Computed values

According to PBEsol on rescaled r²SCAN geometries, the substitutional Cl-P pair (both on Cu sites) in Cu (Fm-3m) (3.65 Å pair in a 108-site cell, parent sites 3.57 Å apart, 4 host atoms common to both first shells) (remark: the same calculation in r2SCAN missed its lab check on indium's pairs in Cu and Ag) has a binding energy (positive if they attract) of 0.105 eV.